First-principles data

| compound | symmetry | method | unsigned quadrupole coupling constant (QCC) of O [MHz] | highest ν_NQR(O) [MHz] |
|---|---|---|---|---|
| LiY2AlO | P4/mmm | r²SCAN | 0.070 | 0.021 |